DFT results

| formula | symmetry | case | method | remark | formation energy [eV per atom] |
|---|---|---|---|---|---|
| Al3 Co2 Pd1 Zr3 | P-62m | - | r²SCAN+rVV10 | - | -0.61 |
| Mg7 Se1 Te7 Zn1 | Pmm2 | - | optPBE-vdW | - | -0.92 |
| Ti2Ag5 | I4/mmm | - | HSE06 | doubtful: it includes the strain energy of another functional's geometry | -0.02 |
| CsKScInO4 | P-1 | - | r2SCAN | - | -2.31 |
| Mg5 Pt1 Rh4 | P4/mmm | - | r²SCAN+SOC | doubtful: it includes the strain energy of another functional's geometry | -0.55 |
| Nb1 Te6 Ti2 | C2/m | two-dimensional (2D) nanosheet, 1 layer | r²SCAN+D3(BJ) | - | -0.60 |
| Ni8 Sb1 Sn2 | Immm | - | r2SCAN | - | -0.09 |
| Cd2 Hg1 S2 Se1 | Cmc2_1 | - | SevenNet-l3i5 (machine-learned potential) | - | -0.48 |
| Ti1 V1 | P4/nmm | - | LDA | doubtful: it includes the strain energy of another functional's geometry | 0.07 |
| Ni5 Pd1 | P-62m | - | SevenNet-0 (machine-learned potential) | - | 0.04 |
| Ir1 O3 Sr2 | Immm | - | SevenNet-0 (machine-learned potential) | - | -1.97 |
| Cl6 In1 Ti1 Tl2 | R-3 | - | MACE-MPA-0 (machine-learned potential) | - | -1.34 |
| AgSO4 | I-4 | - | r2SCAN | - | -0.98 |
| Bi1 Cu2 Sb1 Sr2 | C2/m | - | PET-OMat-S (machine-learned potential) | - | -0.59 |
| La1 Pd4 Sn2 | P4_2/mnm | - | HSE06 | doubtful: it includes the strain energy of another functional's geometry | -0.83 |
| In3 Lu1 Ni3 Y2 | Amm2 | - | PBEsol | - | -0.54 |